[DFT (r2SCAN)] ordered CaCuSb0.5As0.5 [P-6m2, no. 187]: density of states within about 0.2 eV of the Fermi energy = 0.132 states/eV per atom
[DFT (r2SCAN)] Re5Ga [Cmmm, no. 65], +1.5% biaxial strain in the (100) plane: density of states within about 0.2 eV of the Fermi energy = 0.911 states/eV per atom, elastic strain energy = 7.803 meV/atom, mean in-plane normal stress in the tension-positive convention = 5.483 GPa
[WC] Ti3Ag [P4/mmm] (remark: doubtful: it includes the strain energy of another functional's geometry): ΔEf = -0.04 eV/atom
[r2SCAN+D3(BJ)] ordered Ga0.5Al0.5Te0.5S0.5 [P3m1, no. 156]: cell volume per atom = 25.9 Å³ per atom